Simulation summary

formula & symmetry & system & method & remark & result \\
\hline
gaseous IrI3 & - & at 10 Pa with 100 Pa N$_2$ as the bath gas & unimolecular rate theory on r2SCAN-D4//PBE0-D3(BJ) & the same calculation in ωB97M-V missed its lab check on main-group rates; a ground state's spin is unsure; spin-orbit coupling is treated only roughly & log10 of an upper bound on the total one-step unimolecular decomposition rate in s⁻¹ (100 °C) -12.0; log10 of an upper bound on the total one-step unimolecular decomposition rate in s⁻¹ (200 °C) -7.1; log10 of an upper bound on the total one-step unimolecular decomposition rate in s⁻¹ (300 °C) -4.0; log10 of an upper bound on the total one-step unimolecular decomposition rate in s⁻¹ (400 °C) -1.9; temperature at which an upper bound on the total one-step unimolecular decomposition rate reaches 0.01 s⁻¹ 395 °C \\
La,Ce-codoped t-HfO$_2$ (P42/nmc) with 12.5% La and 6.25% Ce on the cation sublattice and 3.12% of O sites vacant for charge compensation & - & σ = 0, single SQS configuration, Hf$_{26}$La$_4$Ce$_2$O$_{62}$ & GGA-PBEsol & the same calculation in r2SCAN+rVV10 missed its lab check; the tetragonal cell is distorted, and is tetragonal only on average; the cell is held, and may deform if free & mean static permittivity (at fixed strain) 29.1; lowest principal static permittivity (at fixed strain) 26.2; middle principal static permittivity (at fixed strain) 30.0; highest principal static permittivity (at fixed strain) 31.1 \\
Ga vacancy near the pseudomorphic Al$_{0.5}$Ga$_{0.5}$N/GaN(0001) interface & - & interface 2: N-polar GaN(000$\bar{1}$) in contact with Al$_{0.5}$Ga$_{0.5}$N, site 6.0 Å into Al$_{0.5}$Ga$_{0.5}$N with 4 N neighbours & r2SCAN meta-GGA & one site in one model; a nearby site is lower; a lower state of another sort isn't counted; the same calculation in HSE06 missed its lab check & effective correlation energy U (charge -2) 0.34 eV \\
WO$_2$I adsorbed on the W(110) surface & - & - & RPBE//rev-vdW-DF2 & the same calculation in rev-vdW-DF2 missed its lab check; some starts fell apart, so it may be short-lived & adsorption energy (negative if bound) -3.82 eV; formation energy (against W(s), HI(g), H2O(g) and H2(g)) -2.48 eV \\
monoclinic HfO2(010) between TiN(001) electrodes with 3.7 more O per nm² & - & O atom (bonded to 1 Al at 1.84 Å and 2 Hf at 2.04 to 2.22 Å; bonded to the added Al; 2.0 Å into the monoclinic HfO2(010) from the electrode's outer plane) at Al on Ti's site (in the electrode's outer plane) in a stack & LAK ΔSCF on r2SCAN geometries & atoms' shifts narrowly missed their lab check; one small model of the interface; the oxide's binding energies are probably too high & core-level O 1s binding energy (from the Fermi level, calibrated to one measured line) 530.72 eV \\
Al (aluminum) & Fm$\bar{3}$m & pulled along [111] under a steady isostatic pressure of 4 GPa, otherwise free to deform, stress and strain zeroed after pressurization & r2SCAN meta-GGA & past the first instability in r2SCAN & distance between the Al-Al neighbours that the load stretches most (at 17.5% tensile strain) 3.094 Å; distance between the Al-Al neighbours that the load stretches most (at 20% tensile strain) 3.141 Å; distance between the Al-Al neighbours that the load stretches most (at 22.5% tensile strain) 3.189 Å; distance between the Al-Al neighbours that the load stretches most (at 25% tensile strain) 3.237 Å; distance between the Al-Al neighbours that the load stretches most (at 27.5% tensile strain) 3.286 Å; distance between the Al-Al neighbours that the load stretches most (at 30% tensile strain) 3.335 Å \\
Si dangling bond, Si_3 backbonds, near the SiO$_2$/Si$_{0.75}$Ge$_{0.25}$(001) interface with Si$_{0.75}$Ge$_{0.25}$ pseudomorphic to Si & - & 0.8 Å into the Si0.75Ge0.25 from interface 2, total charge +1, reaction: Si-H + H in a bond of the channel → bare Si + H2 & HISS & one path at one site in one model; the H2 is bound to the site; the same calculation in HSE06 missed its lab check & reverse barrier 0.44 eV \\
adsorbed layer of N atoms on Si-terminated C54-TiSi$_2$(111) & - & 1.36 nm² of surface per periodic cell & rev-vdW-DF2 & - & work function (0.7 per nm²) 4.67 eV; mean Bader charge per adsorbate (0.7 per nm²) -2.08 e; work function (2.2 per nm²) 4.65 eV; mean Bader charge per adsorbate (2.2 per nm²) -2.09 e; work function (4.4 per nm²) 4.62 eV; mean Bader charge per adsorbate (4.4 per nm²) -2.09 e \\
α-cristobalite SiO2(101) with 4.9 single silanols per nm² & - & reaction O-H* + GeMe4 → O-GeMe3* + CH4 (first ligand exchange), 1.63 nm² cell & transition-state theory on HSE06-D3(BJ)//r2SCAN+rVV10 with a ωB97M-V cluster correction & r2SCAN+rVV10 missed its lab check on barriers & log10 of the rate constant of crossing the barrier in s⁻¹ (from the adsorbed state, 300 °C) -3.3; log10 of the rate constant of crossing the barrier in s⁻¹ (from the adsorbed state, 400 °C) -1.1 \\
gas-phase ion-pair formation e⁻ + Te(SiMe3)Cl → TeCl⁻ + SiMe3⁺ + e⁻ & - & - & ωB97M-V//ωB97X-D3(BJ) & not checked against measurements & thermochemical threshold energy at 0 K 6.65 eV \\
interstitial H near the interface of amorphous Al2O3 on amorphous InGa3Zn2O8 & - & 0.1 Å into the amorphous InGa3Zn2O8 from interface 2, bonded to 1 O at charge +1, bonded to 1 Ga + 1 In at charge -1 & HSE06 hybrid DFT & one site in one model; one charge is only metastable; the glass itself may hold the carrier; includes a wider rearrangement of the stack; this method missed its lab check; includes rebonding & mass-weighted displacement ΔQ between the charge states (+1/-1) 19.9 amu^½ Å \\
O-site N dopant in amorphous InGaZnO (In/Ga/Zn = 2/3/1) & - & original local environment of the O site: 1 Ga at 1.91 Å, 2 Zn at 1.95 and 1.98 Å, 1 In at 2.20 Å & DD-PBE0 & a learned potential made the glass; not checked against measurements, and a related check on crystals missed; a single hole may be bound too weakly; one site in one model & transition level below conduction band (0/-1) 1.94 eV; transition level above valence band (0/-1) 1.80 eV \\
Ni(tmeda)Cl adsorbed on Si-terminated NiSi2(111) & - & tmeda: tetramethylethylenediamine & rev-vdW-DF2 & this method missed its lab check & formation energy (against Ni(s), CH4(g), NH3(g), HCl(g) and H2(g)) 3.04 eV \\
gaseous Ni(PF3)4⁺ & - & doublet, cation of: tetrakis(trifluorophosphine)nickel & ωB97X-D3(BJ) & - & zero-point energy 1.170 eV \\
InGaZnO$_4$ in a low-density amorphous state at 5.24 g/cm³ & - & In atom (neighbours O at 2.05, 2.10, 2.11, 2.13 and 2.14 Å; nearest metal In at 3.19 Å; 3.24 Å from the defect) at interstitial H (charge 0; as H on metal; nearest metals Zn at 1.8 Å, Ga at 3.1 Å, Zn at 3.2 Å, In at 3.2 Å and In at 3.3 Å) & r2SCAN meta-GGA & a learned potential made the glass; this method's Ga and In couplings were 30 to 70% too small in two measured radicals; the isotropic part lacks core polarization; this form is never the stable one in HSE06 & isotropic ¹¹⁵In hyperfine coupling -32.4 MHz; principal ¹¹⁵In hyperfine value (smallest in size) -30.6 MHz; principal ¹¹⁵In hyperfine value (middle in size) -32.1 MHz; principal ¹¹⁵In hyperfine value (largest in size) -34.5 MHz \\
missing O atom with Cl added, near the boundary of amorphous Al$_2$O$_3$ on amorphous InGaZnO$_4$ & - & 5.1 Å from interface 1 on the amorphous Al$_2$O$_3$ side & r2SCAN meta-GGA & one site in one model; not checked against measurements & binding energy (positive if bound) relative to a free Cl atom (charge +1 before and after) 4.08 eV \\
gaseous Ta(CF3)F4⁺ & - & doublet, cation of: tetrafluoro(trifluoromethyl)tantalum & ωB97X-D3(BJ) & - & zero-point energy 0.614 eV \\
Ru adatom on a free-standing 1H-WSe$_2$ monolayer with a nearest-neighbour Se divacancy in the top layer & - & adsorbed from below & r2SCAN+rVV10 & - & Bader charge of Ru 0.21 e; Hirshfeld moment of Ru 1.40 μB; net spin moment 2 μB; shortest Ru-Se distance 2.36 Å; shortest Ru-W distance 2.73 Å \\
gas-phase DEA reaction WOBr + e⁻ → WBr⁻ + O & - & - & r2SCAN-D4//ωB97X-D3(BJ) & not checked against measurements; a ground state's spin is unsure & thermochemical threshold energy at 0 K 6.30 eV \\
Cu (copper) & Fm$\bar{3}$m & brittle cleavage along a (100) sheet of Sn solutes occupying Cu lattice sites, Γ_Sn = 3.92 nm⁻² (1 per 4 primitive 2D cells), cell charge q = 0, cleaved between atomic planes spaced by 1.79 Å & r2SCAN+rVV10 on r2SCAN geometries & not checked against measurements & relaxed work of separation (both faces together) 3.09 J/m² \\
the gas-phase dissociative ionization e⁻ + NbCl5(NH3) → NbCl5⁺ + NH3 + 2 e⁻ & - & - & r2SCAN-D4//ωB97X-D3(BJ) & not checked against measurements & thermochemical threshold energy at 0 K 11.06 eV \\
the reaction NH2* + O* → NH* + OH* on Rh(111) & - & - & optB88-vdW//rev-vdW-DF2 & the same calculation in rev-vdW-DF2 missed its lab check & activation barrier from the separately adsorbed reactants 1.25 eV \\
amorphous oxide with a metal composition of In:Ga:Zn = 5:1:6 & - & Zn atom (neighbours O at 1.95, 1.99, 2.02 and 2.04 Å; nearest metal Ga at 3.11 Å), melt-quench model no. 4, without defects & r2SCAN ΔSCF & not checked against measurements; a learned potential made the glass & core-level Zn 2p binding-energy shift (relative to its element's mean in the defect-free film) -0.28 eV \\
NaPd$_3$Si$_2$ & Imm2 & at the r2SCAN equilibrium geometry, lattice constants ordered c < a < b & PBEsol + Boltzmann transport with a constant mean free path & not checked against measurements & transverse orbital magnetoresistance Δρ/ρ (averaged over three axes, with field times mean free path at 100 T nm) 2.0 %; transverse orbital magnetoresistance Δρ/ρ (averaged over three axes, with field times mean free path at 1000 T nm) 58 %; longitudinal orbital magnetoresistance Δρ/ρ (averaged over three axes, with field times mean free path at 100 T nm) 0.86 %; longitudinal orbital magnetoresistance Δρ/ρ (averaged over three axes, with field times mean free path at 1000 T nm) 14 % \\
diamond cubic silicon & Fd$\bar{3}$m & substitutional B atom adjacent to a substitutional Ga atom, charge -1, spin 1/2, about C3v symmetry, nucleus: B with 3 Si at 2.05 Å and 1 Ga at 2.32 Å, part of the defect and with the most spin & HSE06 hybrid DFT & probably depends on the cell's size; in a test radical the isotropic part was over 25% off the all-electron value & principal ¹¹B hyperfine value (smallest in size) 3.53 MHz; principal ¹¹B hyperfine value (middle in size) 3.53 MHz; principal ¹¹B hyperfine value (largest in size) 46.6 MHz; core-polarization part of the isotropic ¹¹B hyperfine coupling -19.3 MHz \\
gas-phase DEA reaction AcOH + e⁻ → OAc⁻ + H & - & parent molecule: acetic acid & PBE0-D3(BJ)//ωB97X-D3(BJ) & not checked against measurements & thermochemical threshold energy at 0 K 1.40 eV \\
Al,Y-codoped t-ZrO$_2$ (P42/nmc) with 6.25% Al and 6.25% Y on the cation sublattice and 3.12% of O sites vacant for charge compensation & - & σ = 0, single SQS configuration, Zr$_{28}$Al$_2$Y$_2$O$_{62}$ & DFT-LDA & the same calculation in r2SCAN+rVV10 missed its lab check & mean static permittivity (at fixed strain) 31.9; lowest principal static permittivity (at fixed strain) 28.6; middle principal static permittivity (at fixed strain) 31.0; highest principal static permittivity (at fixed strain) 36.0 \\
CuAl & C2/m & Co on the Cu site, copper site, Wyckoff 2a, monoclinic angle β = 125° & LAK + defect scattering theory & not checked against measurements & residual resistivity in the dilute limit (averaged over directions) 5.38 μΩ cm per at.% \\
rutile TiO2 & - & stress-free, space group I212121, the ideal rutile cell's axes a ≤ b, single domain at 0 K and fixed strain & GGA-PBEsol & the same calculation in r2SCAN+rVV10 missed its lab check; functionals disagree over twofold along one direction; its symmetry isn't settled; undoped rutile TiO2 comes out much too soft & mean static permittivity 475; static permittivity along a 285; static permittivity along b 285; static permittivity along c 850 \\
the gas-phase dissociative ionization e⁻ + WH2Cl2 → WHCl2⁺ + H + 2 e⁻ & - & - & ωB97M-V//ωB97X-D3(BJ) & not checked against measurements & thermochemical threshold energy at 0 K 11.09 eV \\
gaseous GeH2(NCMe) & - & name: (acetonitrile)dihydridogermanium & ωB97M-V//ωB97X-D3(BJ) & - & change in the cation's energy on relaxing from the neutral's geometry -0.61 eV \\
Cs$_7$O & P$\bar{6}$m2 & r2SCAN-optimized geometry & HSE06 hybrid DFT & - & ballistic conductance per area (across the (0001) plane) 0.103 ×10¹⁵ S/m²; ballistic conductance per area (across the (10-10) plane) 0.109 ×10¹⁵ S/m²; ballistic conductance per area (across the (11-20) plane) 0.113 ×10¹⁵ S/m²; ballistic conductance per area (across the (10-11) plane) 0.116 ×10¹⁵ S/m² \\